[derived from HSE06 and from an estimate of the branch point (r²SCAN+rVV10)] wurtzite cadmium telluride (P6₃mc): shifted charge neutrality level (CNL) above the VBM = 1.042 eV
[derived from HSE06 and from an estimate of the branch point (r²SCAN)] CdIn2GeN4 (I-42m): shifted charge neutrality level (CNL) above the VBM = 1.794 eV
[derived from HSE06 and from an estimate of the branch point (r²SCAN)] CaZnOS (P63mc): shifted charge neutrality level (CNL) above the VBM = 2.281 eV
[derived from HSE06 and from an estimate of the branch point (r²SCAN+rVV10)] CdP₂ (cadmium diphosphide) (Pna2₁): shifted charge neutrality level (CNL) above the VBM = 0.667 eV